DFT results

aqueous [WO2F2(H2O)2]/[WOF2(OH)(H2O)2] couple, [WO2F2(H2O)2] + H⁺ + e⁻ ⇌ [WOF2(OH)(H2O)2]; ωB97M-V/SMD//B3LYP-D4 with no outer waters (remark: this method missed its lab check; the method's mean absolute error on like measurements is 0.49 V); standard reduction potential vs. SHE: -0.43 V
one-electron reduction of [VOF(OH)(H2O)3] in water, yielding [VF(OH)3(H2O)]⁻ plus free H2O; ωB97M-V/SMD//B3LYP-D4 with no outer waters and a literature proton hydration energy (remark: this method missed its lab check; the method's mean absolute error on like measurements is 0.49 V); standard reduction potential vs. SHE: 0.13 V
aqueous redox pair [Cu(C2H6O2)(H2O)5]²⁺ / [Cu(C2H6O2)(H2O)2]⁺ + 3 H2O, ligand, in any protonation state: ethylene glycol; PBE0-D3(BJ)/SMD//B3LYP-D4 with 12 explicit outer waters (remark: the method's mean absolute error on like measurements is 0.19 V; a species often fell apart among outer waters); standard reduction potential vs. SHE: 0.40 V
the aqueous half-reaction [WOF2(OH)(H2O)2] + H⁺ + e⁻ ⇌ [WF2(OH)2(H2O)2]; LC-ωPBE-D3(BJ)/SMD//B3LYP-D4 with no outer waters (remark: the same calculation in ωB97M-V/SMD missed its lab check; the method's mean absolute error on like measurements is 0.44 V); standard reduction potential vs. SHE: -0.66 V
the aqueous half-reaction [SbF4(OH)2]⁻ + 2 H⁺ + 2 e⁻ ⇌ [SbF4(H2O)]⁻ + H2O; LC-ωPBE-D3(BJ)/SMD//B3LYP-D4 with no outer waters (remark: the same calculation in ωB97M-V/SMD missed its lab check; the method's mean absolute error on like measurements is 0.44 V); standard reduction potential vs. SHE: 0.40 V
aqueous half-reaction [Ce(C6H5O7)(H2O)5]⁺ + H2O + e⁻ ⇌ [Ce(C6H5O7)(H2O)6], ligand, in any protonation state: citrate; PBE0-D3(BJ)/SMD//B3LYP-D4 with 12 explicit outer waters (remark: the method's mean absolute error on like measurements is 0.19 V); standard reduction potential vs. SHE: 1.39 V
half-reaction [GeCl2(OH)2(H2O)](aq) + 2 H⁺(aq) + 2 e⁻ ⇌ [GeCl2(H2O)](aq) + 2 H2O; PBE0-D3(BJ)/SMD//B3LYP-D4 with no outer waters (remark: the same calculation in ωB97M-V/SMD missed its lab check; the method's mean absolute error on like measurements is 0.38 V); standard reduction potential vs. SHE: 0.04 V
aqueous half-reaction [Ru(NH3)4(H2O)2]⁴⁺ + e⁻ ⇌ [Ru(NH3)4(H2O)2]³⁺; PBE0-D3(BJ)/SMD//B3LYP-D4 with no outer waters and a literature proton hydration energy (remark: the same calculation in ωB97M-V/SMD missed its lab check; the method's mean absolute error on like measurements is 0.38 V); standard reduction potential vs. SHE: 2.59 V
cathodic reaction of [GeF(OH)4]⁻ with 2 H⁺ and 2 e⁻ to give [GeF(OH)2]⁻ and 2 H2O in aqueous media; ωB97M-V/SMD//B3LYP-D4 with no outer waters (remark: this method missed its lab check; the method's mean absolute error on like measurements is 0.49 V); standard reduction potential vs. SHE: -0.13 V
the aqueous half-reaction [Cu(HO2)(H2O)5]²⁺ + e⁻ ⇌ [Cu(HO2)(H2O)4]⁺ + H2O, ligand, in any protonation state: peroxide; r²SCAN-D4/SMD//B3LYP-D4 with no outer waters and a literature proton hydration energy (remark: the same calculation in ωB97M-V/SMD missed its lab check; the method's mean absolute error on like measurements is 0.26 V; a ligand is largely a radical, so the oxidation state is only formal); standard reduction potential vs. SHE: 1.52 V
aqueous redox pair [Cu(C7H6N2)(H2O)5]²⁺ / [Cu(C7H6N2)(H2O)2]⁺ + 3 H2O, ligand, in any protonation state: benzimidazole; r²SCAN-D4/SMD//B3LYP-D4 with no outer waters and a literature proton hydration energy (remark: the same calculation in ωB97M-V/SMD missed its lab check; the method's mean absolute error on like measurements is 0.26 V); standard reduction potential vs. SHE: 0.51 V
the aqueous half-reaction [WO2Cl(OH)(H2O)2] + e⁻ ⇌ [WOCl(OH)3(H2O)]⁻; PBE0-D3(BJ)/SMD//B3LYP-D4 with no outer waters and a literature proton hydration energy (remark: the same calculation in ωB97M-V/SMD missed its lab check; the method's mean absolute error on like measurements is 0.38 V); standard reduction potential vs. SHE: -0.50 V
the aqueous half-reaction [TeO2F(OH)3]²⁻ + 2 H⁺ + 2 e⁻ ⇌ [TeO2F(OH)]²⁻ + 2 H2O; ωB97M-V/SMD//B3LYP-D4 with 12 explicit outer waters (remark: the method's mean absolute error on like measurements is 0.19 V); standard reduction potential vs. SHE: 1.02 V
aqueous [WOF3(OH)(H2O)]⁻/[WF3(OH)3]²⁻ couple; r²SCAN-D4/SMD//B3LYP-D4 with 12 explicit outer waters (remark: the method's mean absolute error on like measurements is 0.30 V); standard reduction potential vs. SHE: -1.40 V
half-reaction [GeF(OH)3(H2O)](aq) + 2 H⁺(aq) + 2 e⁻ ⇌ [GeF(OH)(H2O)](aq) + 2 H2O; PBE0-D3(BJ)/SMD//B3LYP-D4 with 12 explicit outer waters (remark: the method's mean absolute error on like measurements is 0.19 V); standard reduction potential vs. SHE: -0.17 V
single-electron reduction of the [Ni(NH3)2(H2O)4]³⁺ complex to [Ni(NH3)2(H2O)4]²⁺ in water; ωB97M-V/SMD//B3LYP-D4 with 12 explicit outer waters (remark: the method's mean absolute error on like measurements is 0.19 V); standard reduction potential vs. SHE: 2.37 V
reduction [VO2F(OH)]⁻ + H2O + H⁺ + e⁻ = [VOF(OH)2(H2O)]⁻ in aqueous solution; r²SCAN-D4/SMD//B3LYP-D4 with no outer waters (remark: the same calculation in ωB97M-V/SMD missed its lab check; the method's mean absolute error on like measurements is 0.26 V); standard reduction potential vs. SHE: -0.22 V
one-electron reduction of [Co(C2O4)(H2O)4]⁺ to [Co(C2O4)(H2O)4] in aqueous solution, ligand, in any protonation state: oxalate; LC-ωPBE-D3(BJ)/SMD//B3LYP-D4 with no outer waters and a literature proton hydration energy (remark: the same calculation in ωB97M-V/SMD missed its lab check; the method's mean absolute error on like measurements is 0.44 V); standard reduction potential vs. SHE: 1.82 V
aqueous half-reaction [CeF2(H2O)7]²⁺ + e⁻ ⇌ [CeF2(H2O)6]⁺ + H2O; ωB97M-V/SMD//B3LYP-D4 with no outer waters and a literature proton hydration energy (remark: this method missed its lab check; the method's mean absolute error on like measurements is 0.49 V); standard reduction potential vs. SHE: 1.83 V
aqueous redox pair [Cu(C10H8N2)(H2O)4]²⁺ / [Cu(C10H8N2)(H2O)2]⁺ + 2 H2O, ligand, in any protonation state: 2,2′-bipyridine; ωB97M-V/SMD//B3LYP-D4 with no outer waters and a literature proton hydration energy (remark: this method missed its lab check; the method's mean absolute error on like measurements is 0.49 V); standard reduction potential vs. SHE: 0.43 V
aqueous half-reaction [TiOCl4]²⁻ + H2O + H⁺ + e⁻ ⇌ [TiCl4(OH)(H2O)]²⁻; PBE0-D3(BJ)/SMD//B3LYP-D4 with no outer waters (remark: the same calculation in ωB97M-V/SMD missed its lab check; the method's mean absolute error on like measurements is 0.38 V); standard reduction potential vs. SHE: -0.22 V